## Ir4Nb3HfCa2 (space group C222, no. 21)
MGGAC results
density of states within about 0.2 eV of the Fermi energy: 0.370 states/eV per atom